First-principles data

trigonal Al$_{2}$PAs [P3m1, no. 156]
functional: LDA
calculated energy gap: 1.26 eV

trigonal Al$_{3}$B$_{5}$N$_{6}$P$_{2}$ [P3m1, no. 156]
functional: HSE06@PBE
calculated energy gap: 0.56 eV

D019 Zr$_{3}$Al
functional: MS2
calculated energy gap: 0.00 eV
measured: Zr3Al (Pm-3m): band gap = 0 eV (a metal, no gap)

rhombohedral HgZn$_{4}$S$_{5}$ [R3m, no. 160]
functional: r2SCAN+rVV10
calculated energy gap: 1.37 eV